At the MN12-L level, Sr3TiAl2O9 [P-3m1] shows a N(E) within ~0.4 eV of E_F of 0.498 states/eV per atom.
At the HSE06 level, Ni_{Au} (site 1 of 3) in PtAu3 [Pmm2] (1 out of 24) shows a N(E) within ~0.4 eV of E_F of 0.344 states/eV per atom.
At the r2SCAN+D3(BJ) level, δ-VN shows a N(E) within ~0.4 eV of E_F of 0.849 states/eV per atom.
According to PBEsol, neutral Au_{In} in Au3In4 [I-43d] (supercell of 28 atoms) (remark: doubtful) has a N(E) within ~0.4 eV of E_F of 0.291 states/eV per atom.
According to HSE06, neutral Va_{Pt} (next to 10 Ag and 2 Pt) in Pt2Ag3 [P2/m] (supercell of 40 atoms) has a N(E) within ~0.4 eV of E_F of 0.343 states/eV per atom.
At the HISS level, Ru_{Cu} in NbIrCu4 [F-43m] (1 out of 16) shows a N(E) within ~0.4 eV of E_F of 0.260 states/eV per atom.
At the PBEsol level, ordered YCdAl0.25Ga0.75 [Imm2] shows a N(E) within ~0.4 eV of E_F of 0.576 states/eV per atom.
According to PBEsol, a neutral W vacancy (site 1 of 2) in HfW2TiO8 [Imm2] (36-atom cell) has a N(E) within ~0.4 eV of E_F of 0.352 states/eV per atom.
According to HSE06, Au2Al [Pnma] has a N(E) within ~0.4 eV of E_F of 0.194 states/eV per atom.
At the r2SCAN level, Fe5Co3Pt8 [Pm] shows a N(E) within ~0.4 eV of E_F of 0.543 states/eV per atom, a DOS spin polarization near E_F of -46.28 % and a highest spin magnetic moment among all atomic sites of 3.379 μB.
At the PBEsol level, HfTi2Al4 [I4/mmm] shows a N(E) within ~0.4 eV of E_F of 0.738 states/eV per atom.
At the OFR2 level, ScRh6As4 [P-6m2] shows a N(E) within ~0.4 eV of E_F of 0.539 states/eV per atom.